Simulation summary

a Ti2MoCu(110) slab [No. 123] (4.5 Å thick film) was studied in PBEsol, where its calculated Eg equals 0.00 eV. Within HSE06@PBE, AlBN2 [P3m1] is found to have a calculated Eg of 5.54 eV. Within PBEsol, a MoFe2Pt3(110) slab [No. 123] (3.8 Å thick film) is found to have a calculated Eg of 0.00 eV. Within HSE03, a freestanding sheet of Lu2PbCl2 [No. 166] (2 monolayers) (remark: doubtful: the gap is so narrow that the bands may be crossed or inverted) is found to have a calculated Eg of 0.08 eV. a MgZr2(10-11) slab [No. 12] (13.7 Å thick film) was studied in HSE06, where its calculated Eg equals 0.00 eV. Within evGW0@r2SCAN, Rb3Li3Zn2CdS6 [No. 22] is found to have a calculated Eg of 4.21 eV. Within HSE06, a BaZnTiSe4(100) slab [No. 125] (8.1 Å thick film) is found to have a calculated Eg of 2.76 eV. Within HSE12, the (100) surface of La2Ni2Ga [C2/c] (13.6 Å film) is found to have a calculated Eg of 0.00 eV. a La6In2Sb(10-10) slab [No. 189] (7.5 Å thick film) was studied in HSE06, where its calculated Eg equals 0.00 eV. Within HSE06, a Ta2MoN3(110) slab [No. 26] (8.2 Å thick film) is found to have a calculated Eg of 0.00 eV. Within HSE06, a Ti4NbN4(100) slab [No. 87] (6.7 Å thick film) is found to have a calculated Eg of 0.00 eV. Within EV93, the (010) surface of Ag2SiTe3 [P21/c] (7.3 Å film) is found to have a calculated Eg of 0.48 eV. Ca2Au3InAl2Ga2 [No. 24] was studied in r2SCAN, where its calculated Eg equals 0.00 eV. a Zr2TiAl3(10-10) slab [No. 194] (14.0 Å thick film) was studied in r2SCAN+SOC, where its calculated Eg equals 0.00 eV. a LiVF4(100) slab [No. 65] (9.6 Å thick film) was studied in rMS-RPBEl, where its calculated Eg equals 0.00 eV. Within HLE17, LaCoC2 [No. 9] is found to have a calculated Eg of 0.40 eV. a Rh3Ga(100) slab [No. 59] (8.7 Å thick film) was studied in LDA, where its calculated Eg equals 0.00 eV. a Sr2SbBr(11-20) slab [No. 166] (7.1 Å thick film) was studied in HSE06, where its calculated Eg equals 0.87 eV. Within PBEsol+DMFT, a Mn4CuS8(001) slab [No. 216] (4.6 Å thick film) (remark: not the ground state) is found to have a calculated Eg of 0.00 eV. A freestanding sheet of CoO2 (cobalt(IV) oxide) [No. 166] (2 monolayers) was studied in HSE06+D3(BJ) (remark: doubtful), where its calculated Eg equals 2.55 eV. a PtAg3(100) slab [No. 139] (6.1 Å thick film) was studied in HSE12s+SOC, where its calculated Eg equals 0.00 eV. Within HSE06, Cu2CdSnSSe3 [Cm] is found to have a calculated Eg of 0.78 eV. an Ag2GeSSe2(100) slab [No. 36] (6.1 Å thick film) was studied in HSE06, where its calculated Eg equals 2.18 eV. ScAl2B3N6 [No. 157] was studied in GW (G0W0@PBEsol), where its calculated Eg equals 4.90 eV. Within N12-SX, the (001) surface of alpha-cristobalite SiO2 [P41212] (8.8 Å film) is found to have a calculated Eg of 5.58 eV. When bulk SiO2 (amorphous, fused silica) is measured, the band gap is 9.0 eV (298 K). Within r2SCAN+rVV10, a freestanding sheet of C (carbon) [No. 191] (1 layer thick) is found to have a calculated Eg of 0.00 eV. Experiment gives C (graphene) a band gap of 0.5 eV (monolayer, film, epitaxial layer periodically bonded to SiC substrate, grown at 1360 C; not free-standing graphene, angle-resolved photoemission). Within HSE06, a TlMnSbI6(11-20) slab [No. 149] (3.8 Å thick film) is found to have a calculated Eg of 2.35 eV. a L12 titanium trialuminide(111) slab (6.8 Å thick film) was studied in HSE06, where its calculated Eg equals 0.00 eV. Experiment gives bulk TiAl3 (phase not stated) a band gap of 0 eV (metallic, no gap). BaSr3S2H4 [No. 8] was studied in SOGGA11-X, where its calculated Eg equals 4.57 eV. an In2Al2P3As(11-20) slab [No. 156] (10.1 Å thick film) was studied in PBEsol, where its calculated Eg equals 1.48 eV. Sn3Ge2S2Se8 [No. 8] was studied in HSE06+D3, where its calculated Eg equals 1.01 eV. a Ca2Al3(100) slab [No. 43] (5.1 Å thick film) was studied in PBEsol, where its calculated Eg equals 0.00 eV.